- ordered In0.25Al0.75P [No. 215], Zr_Al, ordered phase of the alloy: r2SCAN Bader charge of the Zr atom in charge state +1 1.91 e